Simulation summary

We ran rev-vdW-DF2//r2SCAN+rVV10 on the reaction N(surface) + H2O(g) + 1/2 H2(g) → O(surface) + NH3(g) on initially pristine TiN (100), with 11.2 N per nm² replaced by O (surface area of 0.71 nm² per cell) (remark: not checked against measurements; the slab may be too thin) and found that its mean ΔE_rxn from zero up to this coverage is -0.15 eV and its average reaction energy from 8.4 per nm² to this coverage is 0.21 eV.
We ran r2SCAN+rVV10 on the reaction HI(g) → I(surface) + 1/2 H2(g) on initially bare Cu(110), after adsorbing 5.6 I per nm² (0.72 nm² cell) (remark: this method missed its lab check) and found that its mean ΔE_rxn from zero up to this coverage is -2.22 eV.
When the reaction HI(g) → I(surface) + 1/2 H2(g) on initially clean RuAl(110) after adsorption of 12.0 I atoms per nm² (surface area of 1.00 nm² per cell) is calculated with r2SCAN+rVV10 (remark: this method missed its lab check; a rebuilt layer, which a real surface needn't reach; r2SCAN+rVV10's magnetism here may be an artefact), the mean ΔE_rxn from zero up to this coverage is -1.30 eV.
We ran r2SCAN+rVV10 on the reaction HCl(g) → Cl(surface) + 1/2 H2(g) on originally adsorbate-free β-Si3N4(10-10) following uptake of 4.5 Cl atoms nm⁻² (surface area of 1.32 nm² per cell) (remark: not checked against measurements; a rebuilt layer, which a real surface needn't reach) and found that its mean ΔE_rxn from zero up to this coverage is -1.67 eV.